compound & case & method & result \\
\hline
the reactant complex of the gas-phase protolysis Ni(acac)2 + HN(CH3)2 → Ni(N(CH3)2)(acac) + Hacac & triplet; Hacac: acetylacetone (enol), acac: acetylacetonate & ωB97X-V & H–O distance (bond formed in the reaction) 2.72 Å; H-O Mayer bond order (bond formed by the reaction) 0.00 \\
the transition state of the gas-phase protolysis Hf(CH3O)4 + HI → Hf(CH3O)3I + CH3OH & singlet path & ωB97X-D3(BJ) & interatomic distance R(H-O) of the incipient bond 1.66 Å; forming-bond H-O Mayer BO 0.09 \\